Calculated properties

1. unmodified (-111) face of monoclinic-phase HfO2, etch step *OH + *OH → *O + H2O(g) (H2O forming from OH and a neighbouring OH; once the site has reacted with 2 HF), A = 1.31 nm² per surface cell: r2SCAN+rVV10 (remark: not checked against measurements; other bonds change too; the initial surface may have a lower form; the reference surface relaxed to a lower form) reaction energy (to the separated products) 3.15 eV, reaction energy (to the separated products, at the best site found) 1.56 eV
2. wurtzite GaN alloyed with Sb at 16.7% of the cation sites, stress-free, single Ga40Sb8N48 special quasirandom structure, lowest-barrier path found without constraints for polarization reversal in 48 formula units: r²SCAN (remark: not checked against measurements; may not be the barrier out of the starting state; the saddle is unconfirmed) switching barrier 55.0 meV per formula unit
3. clean Mo(110) surface, band of the symmetric Mo-C stretch of CH3 bonded to three Mo (mixed with the rock of CH3 bonded to three Mo; one mode per cell) at the reacting site after the step GaMe3 → GaMe2* + Me*, A_cell = 1.1 nm²: PBEsol (remark: such values missed their lab check in r2SCAN+rVV10; the product may have lower forms) harmonic wavenumber 452 cm-1
4. zinc-blende AlAs (space group F-43m), vacancy of Al, net spin 2 μB at charge +1 and 3 μB at charge 0, in a metastable form at charge +1: HSE06 (remark: the same atoms are lower as another defect; may be a broken-symmetry spin state; the spin is unsure; such energies were too low in their lab check) vertical emission energy if radiative (electron capture at charge +1) 1.82 eV, vertical photoionization energy (hole release from charge +1) 0.26 eV
5. TiN(001)/a-ZrO2/TiN(001) (+5.2 O/nm²), Ti atom (bonded to 5 N at 1.92 to 2.14 Å; 2.2 Å from the defect's centre; 0.3 Å into the electrode from the electrode's outer plane) at an O vacancy (1.9 Å into the amorphous ZrO2 from the electrode's outer plane) in a stack: r2SCAN ΔSCF (remark: atoms' shifts narrowly missed their lab check; one small model of the interface; a lower structure may be missing) core-level Ti 2p binding-energy shift (relative to the same atom without the defect) -0.68 eV
6. m-zirconia, N_O–Nb_Zr pair, charge +1, spin 1/2, on the O site with 3 Zr at a mean 2.09 Å, about C1 symmetry, nucleus: O with 3 Zr at 2.03 to 2.18 Å, 2.81 Å from the atom with the most spin: HSE06 (remark: this charge is never the stable one) isotropic ¹⁷O hyperfine coupling a -9.03 MHz, axial ¹⁷O hyperfine coupling b (A∥ = a + 2b) -4.86 MHz, quadrupole coupling eQVzz/h of ¹⁷O -0.80 MHz, field-gradient asymmetry η 0.89, net spin on the atom (in its Voronoi cell) 0.028 electrons, net s spin on the atom (in its PAW sphere) 0.001 electrons
7. β-Si3N4(0001) with 6.0 F and 6.0 NH per nm², etch step (*N)2SiF2 + COF2(g) → (*N)SiF3 + *N(COF) (COF2 breaking the Si-N back bond; once the site has reacted with 1 HF; the site also has a dative bond to *NH2), 1.50 nm² cell: transition-state theory on HSE06-D3(BJ)//r2SCAN+rVV10 (remark: r2SCAN+rVV10 missed its lab check on barriers) log10 of the rate of crossing the barrier in s⁻¹ (from the gas at 1 Torr, per free site, 25 °C) -25.1, log10 of the rate of crossing the barrier in s⁻¹ (from the gas at 1 Torr, per free site, 250 °C) -14.4, log10 of the rate of crossing the barrier in s⁻¹ (from the gas at 1 Torr, per free site, 600 °C) -8.5, log10 of the rate constant of crossing the barrier in s⁻¹ (from the adsorbed state, 25 °C) -17.3, log10 of the rate constant of crossing the barrier in s⁻¹ (from the adsorbed state, 250 °C) -5.5
8. ZnS (space group F-43m), O on S's site at the Zn core of the 30° Shockley partial, Burgers vector 1/6⟨112⟩, line along ⟨110⟩, glide plane (111), core structure: glide set, unreconstructed, one defect per 15.2 Å of line: HSE06 on r2SCAN geometries (remark: the same calculation in r2SCAN missed its lab check in Si) binding energy to the dislocation (positive if they attract, Fermi level 1.05 eV above the valence band) 0.31 eV, binding energy to the dislocation (positive if they attract, Fermi level 2.42 eV above the valence band) 0.47 eV
9. Si3H8(ads) → SiH3SiH2(ads) + SiH3(ads) on the Si-terminated (10-12) surface of TaSi2 at a CH3 precoverage of 7.9 nm⁻², lateral cell area: 1.53 nm²: r2SCAN+rVV10//rev-vdW-DF2 (remark: the same calculation in rev-vdW-DF2 missed its lab check on clean surfaces' barriers; the layer has a lower arrangement that the search missed; the surface itself rearranges; counts from the reactant's rearranged layer; the top may be too high, as its layer is in a higher form than the reactant's; it binds differently on the clean surface; the clean surface's value is doubtful; further bonds break past the saddle) energy of the transition state less that on the clean surface, both relative to the gas 2.09 eV
10. α-cristobalite SiO2(101) surface with a single-silanol density of 4.9 nm⁻², reaction O-Ni(C5H5)* + H2O → O-Ni(OH)* + CpH (co-reactant's ligand exchange; following O-H* + NiCp2 → O-Ni(C5H5)* + CpH; the grafted Ni is bonded to one O of the surface), lateral cell area of 1.63 nm²: ωB97M-V//r2SCAN+rVV10 (remark: r2SCAN+rVV10 missed its lab check on barriers; a higher saddle may lie on the way) activation barrier (from the adsorbed state) 1.45 eV, transition-state energy (relative to the separated reactants) 0.61 eV, reverse barrier (from the adsorbed products) 0.51 eV, overall barrier (largest rise from any state to a later one, desorption included) 1.45 eV
11. AlN(10-10), with one F on each top Al and one H on each top N, Cl atom (bonded to Al of the surface; accepting an H bond from N) of reacted SiH2Cl2 (split into ClFH2Si (with F from the slab, with no bond to the surface) and Cl (on Al)), surface coverage 1.08 nm⁻²: HSE06 ΔSCF on r2SCAN+rVV10 geometries (remark: not checked against measurements; other products may be lower) core-level Cl 2p3/2 binding-energy shift (relative to Cl bonded to Si in gaseous SiH2Cl2) -1.19 eV
12. clean Al(111) surface, adsorbed product of the step SiCl4 → SiCl3* + Cl*, surface coverage 0.91 nm⁻²: r2SCAN on r2SCAN+rVV10 geometries (remark: the product may have lower forms) work function with the adsorbate 5.07 eV